Computed values

Formula & Theory & Remark & Electronic permittivity of the film along the normal \\
\hline
polar orthorhombic ZrO$_{2}$(210) on top of hexagonal Co(10$\bar{1}$0) & r2SCAN+rVV10 & this method missed its lab check & 5.00 \\
rhombohedral LaAlO$_{3}$(01$\bar{1}$2) on top of body-centered cubic Ta(100) & r2SCAN+rVV10 & this method missed its lab check & 4.44 \\
cubic SrF$_{2}$(110) on top of WSe$_{2}$ monolayer & r2SCAN+rVV10 & this method missed its lab check & 2.18 \\
zircon-type HfSiO$_{4}$(101) on top of face-centered cubic Rh(100) & r2SCAN+rVV10 & this method missed its lab check & 3.77 \\